Simulation summary

Si (silicon), nearest-neighbor As_{Si}–Pt_{Si} pair, charge -1, spin 1, about C3v symmetry, nucleus: Pt with 3 Si at 2.31 Å and 1 As at 2.42 Å, part of the defect and with the most spin
functional: r2SCAN on HSE06 geometries
remark: transition-metal guests' couplings missed their lab check; the ground state is unsure; sensitive to the k-mesh; much of the isotropic part may be the PAW potential's error; the orbital term is left out, and may be large; in a test radical the isotropic part was over 25% off the all-electron value
isotropic hfcc for ¹⁹⁵Pt: -376 MHz

beta-silicon nitride, Pt_{Si}, charge -3, spin 1/2, about C1 symmetry, nucleus: Pt with 4 N at 2.00 to 2.28 Å and 1 Si at 2.30 Å, part of the defect and with the most spin
functional: PBEsol on HSE06 geometries
remark: transition-metal guests' couplings missed their lab check; much of the isotropic part may be the PAW potential's error; the orbital term is left out, and may be large
isotropic hfcc for ¹⁹⁵Pt: 2237 MHz